r²SCAN predicts that the (010) surface of Na3In2CoO6 (C2/m) (14.1 Å film) has a surface energy per unit area of 1.51 J m⁻².

r²SCAN predicts that MgCdSSe (P3m1) has a theoretical energy band gap of 2.29 eV.

PBEsol predicts that the (0001) surface of χ-Co3W (8.1 Å slab) has a net magnetic moment μ of 0.32 μB per atom.

PBE gives the (001) surface of Mo2W (Fmmm) (13.3 Å slab) a work function φ of 4.54 eV.

LDA predicts that Ti-site Nb (site 3 of 3) in Ti3HfSi4 (Pm) (16.7% Nb-doped) has a mean density of states in a window of roughly ±0.4 eV centred on EF of 0.398 states/eV per atom.

r²SCAN predicts that a sheet of Sb2SeTe2 (R3m) (2 layers) (remark: doubtful) has an EA of 4.87 eV.

r²SCAN+D4 predicts that CdMgI4 (C2/m) has a theoretical energy band gap of 2.75 eV.

Experiment gives C (hexagonal diamond, P63/mmc) a density of 3.51 g/cm³ (theoretical density). r²SCAN+rVV10 gives C (R-3m) a length of lattice vector a of 2.457 Å, a cell parameter along the c axis of 20.57 Å, a theoretical density of 2.225 g/cm^3, an average nearest-neighbor distance of 1.419 Å and a mean spacing of neighbouring layers of 3.428 Å.